Computed values

IrNi7 (Fm-3m) by HSE06 hybrid DFT → formation energy -0.12 eV/atom
MgCuInSn (P3m1) by optB86b-vdW → formation energy -0.05 eV/atom
Cu2CoIrS4 (Pm) by r2SCAN meta-GGA → formation energy -0.40 eV/atom
NaAlSe2 (C2/c) by r2SCAN meta-GGA → formation energy -1.22 eV/atom
Ni4Ga4SiGe (C2/m) by r2SCAN meta-GGA → formation energy -0.35 eV/atom
ordered HgS0.25Se0.75 (R-3m) by HSE06 hybrid DFT → formation energy -0.07 eV/atom
ZrPtPdMg (F-43m) by GGA-PBEsol → formation energy -0.84 eV/atom
InCu (P63/mmc) by r2SCAN+rVV10 → formation energy 0.02 eV/atom
AgZn2InSe4 (I-42m) by PBEsol+D3(BJ) → formation energy -0.38 eV/atom
Al3GaN2AsP (Cm) by vdW-DF-cx (remark: doubtful: it includes the strain energy of another functional's geometry) → formation energy -0.66 eV/atom
Li2MgCd (Fm-3m) by LAK → formation energy -0.16 eV/atom
MgCd2Zn2O5 (R3m) by DFT-LDA → formation energy -1.59 eV/atom